{"formula": "WMoS2Se2", "sg": "No. 187", "case": "+0.75% uniaxial strain along [1-100]", "xc": "PBE+D3(BJ)", "remark": "doubtful", "average high-frequency dielectric constant": 13.07, "static refractive index n(0) averaged over directions": 3.616}
{"formula": "LiNbO3", "sg": "R3m", "xc": "PBEsol", "average high-frequency dielectric constant": 4.812, "experiment": "LiNbO3 (R3c): electronic permittivity 4.5 (single crystal, at 1060 nm, square of refractive index at 1.06 um)"}